NbW₄Mo (#38) by DFT (PBEsol) -> elastic Debye temperature 384.2 K
Sc₆S₅ (#12) by DFT (PBEsol) -> elastic Debye temperature 482.9 K
wolframite-type MgMoO₄ by DFT (PBEsol) -> elastic Debye temperature 433.6 K
LaAgOSe (#129) by DFT (PBEsol) -> elastic Debye temperature 282.5 K
Al₅P₂AsSb₂ (#44) by SevenNet-0 (machine-learned potential) -> elastic Debye temperature 312.9 K
SrS₃ (#113) by DFT (PBEsol) -> elastic Debye temperature 346.0 K
TaCu2Co3Al3 (Amm2) by MACE-MPA-0 (machine-learned potential) -> elastic Debye temperature 366.3 K
Mg₃CdS₄ (#215) by DFT (r2SCAN) -> elastic Debye temperature 314.0 K
Sr₃MgIn₂ (#10) by DFT (PBEsol) -> elastic Debye temperature 205.8 K
Fr5Br2I3 (C2/m) by DFT (PBEsol) -> elastic Debye temperature 83.62 K
Pb4SnSTe4 (Cm) by DFT (PBEsol) -> elastic Debye temperature 194.6 K
MgHgTe₂ (#122) by DFT (PBEsol) -> elastic Debye temperature 151.1 K